Formula  Symmetry  System  Functional  Remark  Result
Sc6As2PSb3  C2/m, No. 12  -  optB88-vdW  doubtful: it includes the strain energy of another functional's geometry  energy of mixing from Sc2AsSb and Sc2PSb in the R-3m structure 1.933 meV/atom
In3AgTi12  P4/mmm, No. 123  neutral silver antisite on the indium site (Ag(In)) (site 2 of 2), 32 atoms/cell  r2SCAN meta-GGA  -  mean outward shift of the defect site's first shell of neighbours -0.013 Å; largest shift of a host atom 0.033 Å
VSrO3  P21/m, No. 11  (010) facet, film 4.0 angstroms in thickness  r²SCAN+D3(BJ)-ATM  -  ionization energy 3.19 eV
orthorhombic TiNiSi  Pnma  -  r2SCAN meta-GGA  -  density of states within about 0.4 eV of the Fermi level 0.477 states/eV per atom